## interstitial hydrogen in amorphous indium tungsten zinc oxide (In:W:Zn = 3:1:2), charge state -1, H forms a hydroxyl on an O with three Zn neighbours (1.93, 2.04, 2.14 Å), nearest other O 1.56 Å from H
r²SCAN results
remark: a learned potential made the glass; this method's wavenumbers just missed their lab check
O-H stretching frequency in the harmonic approximation: 2626 1/cm
O–H bond distance: 1.020 Å
H Bader charge: 0.62 e